First-principles data

Compound & Symmetry & Method & Lattice constant a [Å] & Lattice constant b [Å] & Density [g/cm³] & Mean distance to the nearest neighbour [Å] \\
\hline
LiF2 & P-1, triclinic & DFT-PBEsol & 3.209 & 3.245 & 2.235 & 1.737 \\